Relaxed structures from a DFT study of Mg on Ga's site at the Ga core of the 30° Shockley partial in GaP (F-43m)

They can include metastable forms and reference structures, such as a clean host or a free molecule. Learned potentials proposed many of the starting structures, and made any amorphous part.

The defect in the dipole's cell (Ga287MgP288, charge +1), relaxed in r2SCAN:
576
Lattice="20.6184 -18.908 0.9328 19.5518 18.908 -0.8187 0 0 15.4207" pbc="T T T"
P 12.014 9.04 -0.338
Ga 27.619 9.832 -0.272
P 16.533 5.896 -0.169
Ga 25.436 6.68 -0.187
P 18.738 9.034 -0.155
P 25.409 9.035 -0.197
Ga 14.259 9.817 -0.223
P 14.284 12.184 -0.203
P 21.069 2.743 -0.052
Ga 16.597 3.54 -0.102
Ga 23.282 3.532 -0.073
P 23.222 5.89 -0.133
Ga 18.763 6.675 -0.137
Ga 20.964 9.817 -0.149
P 20.966 12.176 -0.121
Ga 16.525 12.969 -0.131
Ga 23.187 12.96 -0.147
P 16.587 15.332 -0.052
P 23.21 15.32 -0.078
Ga 18.831 16.133 -0.026
P 12.472 -0.442 0.143
P 18.97 -0.398 0.077
Ga 14.627 0.397 0.059
Ga 21.185 0.386 0.067
Ga 19.104 -2.755 0.181
Ga 12.493 -2.807 0.278
Ga 25.829 -2.762 0.255
P 28.169 -6.679 0.399
Ga 10.315 -6.056 0.448
P 30.44 -3.456 0.416
Ga 30.408 -5.848 0.492
P 10.345 -3.742 0.454
P 8.069 -6.736 0.571
Ga 5.862 -2.789 0.684
Ga 32.749 -2.766 0.777
P 5.906 -0.412 0.819
Ga 3.758 0.424 0.921
Mg 30.899 0.59 1.038
P 33.072 -0.448 1.054
P 39.64 -0.407 1.054
Ga 37.436 0.397 1.106
P 4.059 2.772 1.149
Ga 6.329 3.54 1.216
P 6.384 5.901 1.319
Ga 33.189 3.65 1.39
P 33.222 5.988 1.454
Ga 8.638 6.655 1.504
P 9.213 -0.601 1.614
P 10.986 2.696 1.627
P 30.991 2.952 1.584
Ga 28.76 6.733 1.623
P 28.744 9.078 1.638
Ga 10.892 9.847 1.565
Ga 13.214 3.529 1.738
P 13.161 5.89 1.664
P 26.558 5.912 1.735
Ga 15.4 6.675 1.744
P 15.385 9.037 1.719
Ga 24.297 9.815 1.739
P 17.724 2.747 1.85
Ga 26.6 3.555 1.782
P 19.883 5.889 1.8
Ga 22.105 6.673 1.792
P 22.077 9.031 1.775
Ga 17.62 9.819 1.77
P 17.635 12.181 1.797
P 24.293 12.171 1.763
Ga 19.866 12.968 1.816
P 24.403 2.746 1.86
Ga 19.946 3.532 1.862
P 19.917 15.33 1.892
Ga 22.144 16.13 1.877
P 15.651 -0.399 2.039
P 22.329 -0.404 2
P 28.927 -0.412 2.034
Ga 11.305 0.373 1.996
Ga 17.861 0.392 2.002
Ga 24.54 0.389 1.981
P 18.015 -16.142 2.102
Ga 20.24 -15.343 2.077
P 20.236 -3.541 2.116
Ga 15.778 -2.757 2.137
Ga 22.46 -2.762 2.125
P 20.297 -12.983 2.157
Ga 15.883 -12.158 2.205
Ga 22.529 -12.2 2.172
P 15.876 -9.809 2.237
P 22.548 -9.838 2.203
Ga 18.096 -9.034 2.199
P 18.07 -6.678 2.188
P 24.772 -6.701 2.228
Ga 20.294 -5.899 2.176
P 13.573 -3.559 2.222
P 26.968 -3.563 2.219
Ga 24.783 -9.062 2.25
Ga 13.612 -5.918 2.261
Ga 27.006 -5.92 2.301
Ga 9.189 -2.889 2.306
Ga 29.193 -2.734 2.264
P 29.277 -9.872 2.399
Ga 11.419 -9.068 2.367
P 11.404 -6.721 2.396
P 31.528 -6.679 2.454
Ga 6.955 -5.958 2.51
P 6.973 -3.607 2.558
Ga 7.214 0.39 2.626
Ga 33.782 -5.933 2.652
P 33.833 -3.569 2.728
Ga 36.09 -2.773 2.812
P 2.733 -0.409 2.854
Ga 0.537 0.404 2.906
P 36.277 -0.403 3.01
Ga 34.083 0.432 3.014
P 7.5 2.708 3.132
P 34.245 2.79 3.288
Ga 32.101 6.723 3.406
Ga 9.78 3.442 3.48
Ga 29.862 3.651 3.506
P 9.774 5.831 3.463
P 29.869 5.986 3.544
P 12.014 9.037 3.519
Ga 12.012 6.658 3.567
Ga 14.257 9.819 3.635
Ga 27.629 9.841 3.578
P 14.351 2.741 3.708
P 27.703 2.779 3.724
P 16.528 5.888 3.687
P 23.226 5.893 3.719
Ga 18.76 6.671 3.719
Ga 25.44 6.688 3.666
P 18.74 9.032 3.699
P 25.415 9.043 3.657
Ga 20.967 9.818 3.706
P 14.278 12.188 3.657
P 20.979 12.18 3.732
Ga 16.519 12.969 3.724
Ga 23.203 12.97 3.707
P 21.073 2.744 3.8
Ga 16.588 3.528 3.757
Ga 23.283 3.535 3.778
P 16.572 15.334 3.802
P 23.256 15.334 3.773
Ga 18.813 16.13 3.829
P 19.003 -0.403 3.922
Ga 14.475 0.391 3.937
Ga 21.206 0.388 3.911
Ga 27.805 0.426 3.878
P 21.334 -16.138 4
Ga 16.917 -15.336 4.044
Ga 23.573 -15.342 4.016
Ga 19.114 -2.76 4.034
P 12.232 -0.418 4.041
P 25.627 -0.407 3.952
P 16.964 -12.974 4.12
P 23.64 -12.983 4.103
Ga 19.189 -12.19 4.092
P 19.2 -9.829 4.124
Ga 21.429 -9.048 4.127
P 21.411 -6.688 4.113
Ga 16.953 -5.905 4.117
Ga 23.643 -5.912 4.141
P 16.901 -3.548 4.061
P 23.591 -3.55 4.076
Ga 12.44 -2.77 4.137
Ga 25.822 -2.766 4.111
Ga 25.883 -12.206 4.17
P 25.912 -9.84 4.192
Ga 14.759 -9.048 4.178
P 14.737 -6.695 4.173
P 12.544 -9.844 4.26
Ga 28.156 -9.062 4.301
P 28.162 -6.684 4.256
Ga 10.26 -5.898 4.312
Ga 30.402 -5.867 4.349
P 10.222 -3.508 4.324
P 30.41 -3.477 4.263
P 8.06 -6.715 4.424
Ga 5.935 -2.789 4.533
Ga 32.684 -2.769 4.638
P 6.187 -0.423 4.628
Ga 3.941 0.396 4.743
P 32.94 -0.395 4.947
P 39.565 -0.407 4.911
Ga 37.365 0.406 4.962
P 4.091 2.758 4.994
Ga 6.348 3.529 5.057
P 6.394 5.895 5.164
Ga 33.208 3.625 5.257
P 33.203 5.965 5.322
Ga 30.949 0.638 5.398
Ga 8.644 6.655 5.353
Ga 10.893 9.849 5.421
P 10.945 2.671 5.507
P 30.975 2.922 5.454
P 13.15 5.873 5.524
Ga 28.752 6.737 5.484
P 28.742 9.08 5.49
Ga 13.194 3.505 5.603
Ga 26.585 3.561 5.647
P 26.551 5.915 5.592
Ga 15.393 6.665 5.599
Ga 22.107 6.67 5.646
P 15.383 9.029 5.571
P 22.077 9.028 5.63
Ga 17.619 9.815 5.622
Ga 24.296 9.81 5.595
P 17.637 12.178 5.646
P 24.288 12.164 5.623
P 17.73 2.746 5.701
P 24.391 2.747 5.716
Ga 19.95 3.53 5.716
P 19.885 5.887 5.653
Ga 19.869 12.968 5.665
P 19.923 15.33 5.733
Ga 22.151 16.136 5.715
P 15.673 -0.405 5.837
Ga 17.877 0.391 5.824
Ga 24.494 0.389 5.848
Ga 20.227 -15.34 5.934
P 22.298 -0.409 5.864
P 28.96 -0.394 5.856
P 17.996 -16.138 5.96
P 20.291 -12.98 6.013
Ga 22.523 -12.192 6.028
P 18.064 -6.684 6.049
Ga 20.288 -5.905 6.035
P 13.576 -3.565 6.044
P 20.229 -3.547 5.977
Ga 15.78 -2.762 5.976
Ga 22.451 -2.766 5.983
Ga 11.178 0.364 6.046
Ga 15.872 -12.174 6.065
P 15.867 -9.821 6.099
P 22.548 -9.831 6.059
Ga 24.785 -9.054 6.108
Ga 18.089 -9.042 6.058
P 24.779 -6.689 6.085
Ga 13.616 -5.923 6.101
P 26.982 -3.536 6.079
Ga 29.228 -2.754 6.142
Ga 11.418 -9.075 6.187
P 11.406 -6.728 6.187
Ga 27.017 -5.906 6.159
P 29.28 -9.873 6.252
P 31.527 -6.677 6.312
Ga 6.949 -5.97 6.376
Ga 9.158 -2.887 6.373
Ga 33.775 -5.911 6.506
P 6.95 -3.623 6.451
P 33.812 -3.537 6.586
P 2.759 -0.401 6.638
Ga 36.08 -2.772 6.667
Ga 0.554 0.404 6.703
Ga 7.087 0.409 6.678
P 36.23 -0.401 6.873
Ga 34.029 0.438 6.984
P 7.464 2.737 7.009
P 9.159 -0.596 7.06
P 34.232 2.794 7.174
Ga 9.758 3.462 7.349
P 9.767 5.844 7.321
Ga 32.09 6.738 7.275
Ga 29.854 3.635 7.434
P 29.866 5.977 7.393
Ga 12.01 6.662 7.423
P 12.015 9.04 7.374
Ga 27.619 9.83 7.432
P 16.534 5.893 7.54
Ga 25.434 6.68 7.529
P 25.408 9.034 7.514
Ga 14.259 9.822 7.484
P 14.283 12.192 7.501
P 14.374 2.74 7.561
P 27.69 2.779 7.576
Ga 16.599 3.538 7.608
Ga 23.281 3.532 7.642
P 23.221 5.889 7.577
Ga 18.764 6.674 7.573
P 18.739 9.032 7.553
Ga 20.965 9.815 7.56
P 20.968 12.175 7.586
Ga 16.526 12.97 7.573
Ga 23.188 12.959 7.562
P 16.587 15.333 7.644
P 23.212 15.319 7.628
Ga 27.806 0.431 7.748
P 21.069 2.741 7.66
Ga 18.831 16.134 7.675
P 21.34 -16.139 7.842
P 18.967 -0.4 7.787
P 25.625 -0.405 7.779
Ga 14.628 0.396 7.769
Ga 21.181 0.384 7.778
Ga 16.909 -15.338 7.908
Ga 23.581 -15.344 7.857
P 23.643 -12.984 7.948
Ga 19.185 -12.192 7.95
P 16.885 -3.542 7.918
P 23.59 -3.55 7.93
Ga 19.102 -2.757 7.892
P 12.473 -0.442 7.853
P 16.959 -12.977 7.98
Ga 25.889 -12.214 8.018
P 19.2 -9.832 7.98
P 25.915 -9.844 8.045
Ga 14.748 -9.043 8.036
Ga 21.428 -9.049 7.984
P 14.723 -6.687 8.031
P 21.412 -6.689 7.969
Ga 16.942 -5.901 7.974
Ga 23.643 -5.911 7.998
Ga 12.493 -2.808 7.988
Ga 25.817 -2.761 7.971
P 12.525 -9.818 8.118
P 28.164 -6.681 8.113
P 30.424 -3.469 8.137
Ga 28.157 -9.061 8.155
Ga 10.315 -6.058 8.158
Ga 30.405 -5.86 8.209
P 10.346 -3.743 8.165
P 8.069 -6.737 8.277
Ga 5.863 -2.788 8.391
Ga 32.694 -2.708 8.521
P 5.91 -0.412 8.523
Ga 3.764 0.425 8.622
P 39.626 -0.404 8.741
Ga 37.419 0.401 8.788
P 32.847 -0.35 8.886
P 4.062 2.773 8.856
Ga 6.331 3.541 8.926
P 6.386 5.903 9.03
Ga 33.163 3.617 9.141
P 33.2 5.961 9.179
Ga 8.64 6.657 9.214
P 9.214 -0.601 9.324
P 10.987 2.695 9.338
P 30.951 2.895 9.334
Ga 28.75 6.744 9.334
P 28.74 9.086 9.344
Ga 10.894 9.85 9.278
Ga 13.214 3.528 9.448
P 13.162 5.889 9.374
P 26.555 5.909 9.45
P 15.386 9.035 9.423
Ga 26.602 3.55 9.526
P 19.883 5.889 9.511
Ga 15.401 6.674 9.451
Ga 22.105 6.673 9.504
P 22.077 9.031 9.486
Ga 17.622 9.818 9.477
Ga 24.296 9.815 9.45
P 17.637 12.18 9.501
P 24.292 12.172 9.473
Ga 19.868 12.968 9.522
P 17.724 2.746 9.561
P 24.401 2.747 9.576
Ga 19.947 3.531 9.575
P 19.92 15.33 9.593
Ga 22.146 16.13 9.582
P 22.319 -0.406 9.714
P 28.881 -0.394 9.671
Ga 11.306 0.373 9.706
Ga 17.862 0.392 9.714
Ga 24.525 0.39 9.702
P 18.009 -16.141 9.809
Ga 20.236 -15.343 9.783
P 20.233 -3.545 9.828
Ga 15.778 -2.757 9.847
Ga 22.455 -2.763 9.839
P 15.652 -0.4 9.75
P 20.296 -12.982 9.866
Ga 15.866 -12.175 9.923
Ga 22.528 -12.198 9.881
P 22.549 -9.836 9.913
Ga 18.089 -9.041 9.911
P 18.066 -6.684 9.899
P 24.776 -6.694 9.94
Ga 20.29 -5.903 9.888
P 13.573 -3.559 9.933
P 26.97 -3.543 9.934
P 15.867 -9.821 9.95
Ga 24.785 -9.057 9.961
Ga 13.612 -5.918 9.972
Ga 27.012 -5.907 10.015
Ga 9.189 -2.888 10.015
Ga 29.199 -2.723 9.987
Ga 30.937 0.634 9.954
P 29.28 -9.87 10.11
Ga 11.418 -9.069 10.079
P 11.403 -6.721 10.106
P 31.534 -6.674 10.167
Ga 6.954 -5.956 10.216
P 6.972 -3.605 10.267
Ga 7.212 0.39 10.336
Ga 33.786 -5.917 10.353
P 33.842 -3.551 10.424
Ga 36.109 -2.778 10.515
P 2.74 -0.409 10.551
Ga 0.547 0.406 10.593
P 36.34 -0.417 10.702
Ga 34.152 0.374 10.78
P 7.499 2.708 10.842
P 34.253 2.76 11.014
Ga 32.098 6.731 11.131
Ga 9.779 3.441 11.19
P 9.774 5.831 11.173
P 12.015 9.037 11.229
Ga 29.887 3.708 11.28
P 29.859 6.029 11.254
Ga 12.013 6.658 11.277
Ga 14.26 9.816 11.338
Ga 27.624 9.85 11.284
P 14.351 2.741 11.419
P 27.732 2.766 11.442
P 16.528 5.889 11.397
P 23.226 5.893 11.431
Ga 18.759 6.673 11.43
Ga 25.439 6.687 11.382
P 18.739 9.034 11.409
P 25.414 9.044 11.368
Ga 20.967 9.82 11.417
P 14.284 12.181 11.353
P 20.977 12.183 11.442
Ga 16.525 12.964 11.431
Ga 23.202 12.972 11.417
P 21.074 2.745 11.513
Ga 16.588 3.529 11.467
Ga 23.285 3.535 11.496
P 16.586 15.325 11.505
P 23.253 15.336 11.483
Ga 18.823 16.128 11.533
P 19.003 -0.402 11.636
Ga 14.476 0.392 11.648
Ga 21.206 0.388 11.628
Ga 27.819 0.391 11.626
P 21.337 -16.136 11.703
Ga 23.576 -15.34 11.722
Ga 19.114 -2.759 11.746
P 25.624 -0.404 11.662
Ga 16.91 -15.34 11.756
P 16.964 -12.978 11.832
P 23.643 -12.98 11.811
Ga 19.188 -12.191 11.802
P 19.2 -9.83 11.835
Ga 21.429 -9.048 11.837
P 21.412 -6.687 11.824
Ga 16.954 -5.904 11.828
P 16.901 -3.547 11.771
P 23.591 -3.549 11.788
Ga 12.44 -2.769 11.847
Ga 25.82 -2.758 11.832
P 12.232 -0.417 11.751
Ga 25.885 -12.202 11.88
P 25.916 -9.835 11.901
Ga 14.76 -9.045 11.89
P 14.738 -6.692 11.883
Ga 23.643 -5.91 11.853
P 12.547 -9.837 11.973
Ga 28.16 -9.051 12.011
P 28.172 -6.671 11.965
Ga 10.259 -5.895 12.021
P 10.221 -3.506 12.034
P 30.443 -3.445 11.974
P 8.057 -6.708 12.132
Ga 30.413 -5.84 12.057
Ga 5.933 -2.79 12.243
P 6.183 -0.422 12.338
Ga 32.741 -2.739 12.357
Ga 3.936 0.397 12.451
Ga 31.037 0.641 12.453
P 39.615 -0.411 12.606
P 33.093 -0.413 12.73
Ga 37.435 0.407 12.65
P 4.089 2.759 12.703
Ga 6.347 3.529 12.767
P 6.394 5.895 12.873
Ga 33.201 3.618 12.974
P 33.214 5.964 13.034
Ga 8.644 6.656 13.062
Ga 10.893 9.853 13.129
P 10.944 2.671 13.217
P 30.998 2.891 13.159
P 13.15 5.873 13.234
Ga 28.741 6.768 13.19
P 28.736 9.103 13.199
Ga 13.194 3.505 13.313
P 26.554 5.91 13.302
Ga 15.392 6.666 13.308
P 15.382 9.03 13.28
P 22.076 9.03 13.341
Ga 17.618 9.816 13.334
Ga 24.295 9.812 13.305
P 24.286 12.167 13.334
P 17.729 2.748 13.412
P 24.402 2.749 13.43
Ga 19.949 3.532 13.427
Ga 26.608 3.548 13.358
P 19.884 5.89 13.365
Ga 22.106 6.672 13.357
P 17.636 12.179 13.36
Ga 19.867 12.969 13.377
P 19.921 15.332 13.447
Ga 22.149 16.136 13.428
P 15.672 -0.403 13.548
Ga 17.877 0.393 13.536
Ga 20.235 -15.336 13.64
P 22.306 -0.406 13.578
P 29.107 -0.327 13.551
Ga 24.506 0.391 13.563
P 18.011 -16.135 13.663
P 20.298 -12.976 13.721
Ga 22.528 -12.188 13.737
Ga 20.29 -5.902 13.746
P 20.231 -3.544 13.688
Ga 15.781 -2.76 13.687
Ga 22.453 -2.763 13.695
Ga 15.876 -12.17 13.776
P 15.872 -9.817 13.809
P 22.553 -9.827 13.768
Ga 18.093 -9.039 13.768
Ga 24.79 -9.047 13.817
P 18.067 -6.681 13.759
P 24.788 -6.682 13.794
Ga 13.617 -5.919 13.811
P 13.576 -3.562 13.754
P 27.005 -3.519 13.785
Ga 29.248 -2.685 13.836
Ga 11.176 0.364 13.756
Ga 11.418 -9.066 13.897
P 11.407 -6.721 13.896
Ga 27.027 -5.889 13.867
P 29.281 -9.871 13.961
P 31.531 -6.672 14.019
Ga 6.948 -5.969 14.088
Ga 9.157 -2.886 14.084
Ga 33.79 -5.936 14.207
P 6.948 -3.622 14.163
P 33.853 -3.579 14.277
Ga 36.11 -2.778 14.375
P 2.762 -0.401 14.354
Ga 0.558 0.405 14.422
Ga 7.081 0.408 14.39
P 36.376 -0.418 14.566
Ga 34.207 0.402 14.646
P 7.461 2.736 14.719
P 9.155 -0.595 14.771
P 34.268 2.777 14.871
P 9.765 5.844 15.031
Ga 32.096 6.751 14.974
Ga 9.756 3.462 15.059
Ga 29.891 3.678 15.108
P 29.866 6.011 15.083
Ga 12.009 6.662 15.132
P 14.373 2.741 15.272
P 27.726 2.775 15.287
P 25.658 -0.404 15.484
Ga 27.855 0.406 15.461
P 21.341 -16.138 15.553
Ga 16.923 -15.334 15.614
Ga 23.581 -15.344 15.568
P 16.887 -3.539 15.628
P 23.597 -3.547 15.638
P 16.973 -12.973 15.687
P 23.644 -12.984 15.659
Ga 19.194 -12.188 15.658
Ga 25.889 -12.213 15.728
P 19.206 -9.828 15.69
Ga 14.753 -9.036 15.744
Ga 21.433 -9.046 15.693
P 14.725 -6.681 15.74
P 21.416 -6.686 15.678
Ga 16.945 -5.897 15.684
Ga 23.647 -5.908 15.705
P 12.529 -9.806 15.824
P 25.916 -9.843 15.754
Ga 28.159 -9.059 15.863
